First-principles data

Q: What does r²SCAN+rVV10 give for Cd₃ZnSe₄ [I4̄2m]?
A: The bulk modulus B0 is 57 GPa.

Q: What does r²SCAN+rVV10 give for Ca₂MoCl₆ [Pmm2]?
A: The formation enthalpy is -2.15 eV per atom.

Task: estimate the rev-vdW-DF2 result for BaPbF₄ [P4/nmm].
Answer: average volume per atom 17.7 Å3/atom

Q: What does r2SCAN give for Rb2AgAuF8 [Fmmm]?
A: The average volume per atom is 18.6 Å3/atom.

Task: estimate the r²SCAN+rVV10 result for KBiAs [C2/m].
Answer: formation enthalpy -0.35 eV per atom

Task: estimate the r2SCAN result for TiMo2N2 [R-3m].
Answer: net magnetic moment μ 0.00 μ_B/atom

Q: What does r²SCAN+rVV10 give for MgAuBr [P3̄m1]?
A: The average volume per atom is 23.2 Å3/atom.

Q: What does r2SCAN give for Be₁₆C₃N₇ [R3̄m]?
A: The formation enthalpy is -0.83 eV per atom.

Task: estimate the r²SCAN+U result for Ac₂MnPtO₆ [Fm3̄m].
Answer: average volume per atom 13.2 Å3/atom

Q: What does rev-vdW-DF2 give for GaBrCl₂ [C2/m]?
A: The lattice energy is 84.2 kJ mol⁻¹.

Q: What does r²SCAN+rVV10 give for Ag3VS4 [P-43m]?
A: The formation enthalpy is -0.41 eV per atom.

Task: estimate the r²SCAN+rVV10 result for vacancy-ordered double perovskite Rb₂TeCl₆ [Fm3̄m].
Answer: net magnetic moment μ 0.00 μ_B/atom